First-principles data

With DFT (PBEsol), we obtain for La2Ag2ZnSn in Pc an average Ag-site bond length (3 nearest neighbors) of 2.727 Å.